{"formula": "TaVGe", "sg": "P4/nmm", "xc": "r²SCAN", "reflectance (λ = 450 nm) [%]": 52, "reflectance (λ = 550 nm) [%]": 56, "reflectance (λ = 633 nm) [%]": 55, "reflectance (λ = 650 nm) [%]": 55}
{"formula": "C24H34N2O12", "sg": "P-1", "xc": "r2SCAN+rVV10 shifted to the HSE06 gap", "refractive index extrapolated to infinite wavelength": 1.67, "ε∞": 2.78, "index of refraction at 589 nm": 1.70, "long-wavelength birefringence": 0.203, "Δn at 589 nm": 0.221, "Abbe coefficient": 25}